Simulation summary

OH-covered amorphous SiO2 (4.1 nm⁻²), etch step (*O)3Si(OH) + HF(g) + NH3(g) → (*O)2SiF(OH) + *OH + NH3(g) (HF breaking the Si-O back bond, with NH3 as the proton's relay), Si site with initial Si–O bond lengths of 1.59, 1.61, 1.64 and 1.65 Å, cell area 1.45 nm² / transition-state theory on r²SCAN+rVV10 (remark: this method missed its lab check on barriers; one patch of a glass that a learned potential made; one site of one small amorphous model; the surface is metastable, as it has a lower form) / log10 k_ads→TS (s⁻¹) at 25 °C, adsorbed state as reactant -1.5 / log10 k_ads→TS (s⁻¹) at 250 °C, adsorbed state as reactant 4.5 / log10 k_ads→TS (s⁻¹) at 600 °C, adsorbed state as reactant 7.7
Ge(100)-(2×1):H with one H per dimer atom, etch step (*Ge)GeF3 → *GeF + GeF2(g) (GeF2 leaving; once the site has reacted with 2 HF), cell area 1.28 nm² / transition-state theory on HSE06-D3(BJ)//r²SCAN+rVV10 (remark: r2SCAN+rVV10 missed its lab check on barriers; the products lie above the transition state) / log₁₀[k(25 °C)/s⁻¹] for the barrier-crossing step -5.4 / log₁₀[k(250 °C)/s⁻¹] for the barrier-crossing step 2.7 / log₁₀[k(600 °C)/s⁻¹] for the barrier-crossing step 7.1
a-Si3N4 with 4.3 NH2/nm² and 4.3 NH/nm², etch step (*N)3SiF + HF(g) → (*N)2SiF2 + *NH (HF breaking the Si-N back bond), at the silicon atom that originally has one 1.61 Å Si-F bond and 1.74, 1.74 and 1.75 Å Si-N bonds, losing the 1.75 Å bond, 1.16 nm² per cell / transition-state theory on HSE06-D3(BJ)//r²SCAN+rVV10 (remark: r2SCAN+rVV10 missed its lab check on barriers; a proton is already shared or passed in the adsorbed state; its edge-sharing tetrahedra may be unusually reactive; one patch of a glass that a learned potential made; one site of one small amorphous model; the surface is metastable, as it has a lower form) / log10 of the elementary-step rate constant in s⁻¹ from the adsorbed state at T = 25 °C -22.2 / log10 of the elementary-step rate constant in s⁻¹ from the adsorbed state at T = 250 °C -7.1 / log10 of the elementary-step rate constant in s⁻¹ from the adsorbed state at T = 600 °C 0.9
bare Si(111)-(2×2) surface with adatoms, reaction B(CH3)3(g) → B(CH3)2* + CH3* (dissociative adsorption; B(CH3)2 goes to the Si rest atom and CH3 to the Si adatom) at an adatom and the nearest rest atom (bare Si and bare Si), 1.54 nm² supercell / transition-state theory on HSE06-D3(BJ)//r²SCAN+rVV10 (remark: r2SCAN+rVV10 missed its lab check on barriers) / log10 k_ads→TS (k in s⁻¹) at 400 °C 7.0 / log10 k_ads→TS (k in s⁻¹) at 600 °C 8.3 / log10 k_ads→TS (k in s⁻¹) at 800 °C 9.2 / log10 k_ads→TS (k in s⁻¹) at 1000 °C 9.8
F-covered amorphous Al2O3 (7.2 F atoms/nm²), ligand transfer F* + Ga(NMe2)3 → NMe2* + GaF(NMe2)2, which hands NMe2 to a top Al atom (originally bonded to 2 O and 2 F), 1.11 nm² supercell / transition-state theory on rev-vdW-DF2//r²SCAN+rVV10 (remark: r2SCAN+rVV10 missed its lab check on barriers; a higher saddle may lie on the way; one patch of a glass that a learned potential made; the products lie above the transition state; the surface is metastable, as it has a lower form) / log10 k_ads→TS (s⁻¹) at 150 °C, adsorbed state as reactant -2.1 / log10 k_ads→TS (s⁻¹) at 250 °C, adsorbed state as reactant 0.5 / log10 k_ads→TS (s⁻¹) at 350 °C, adsorbed state as reactant 2.2
otherwise clean Si(111)-2×2 with adatoms, reaction F* + H* → HF(g) (recombinative desorption) at an adatom and the nearest rest atom (Ge-F and Ge-H), 1.54 nm² supercell / transition-state theory on RPBE//r²SCAN+rVV10 (remark: r2SCAN+rVV10 missed its lab check on barriers) / base-10 logarithm of the barrier-crossing rate constant in s⁻¹ at 400 °C 0.1 / base-10 logarithm of the barrier-crossing rate constant in s⁻¹ at 600 °C 3.1 / base-10 logarithm of the barrier-crossing rate constant in s⁻¹ at 800 °C 5.1 / base-10 logarithm of the barrier-crossing rate constant in s⁻¹ at 1000 °C 6.4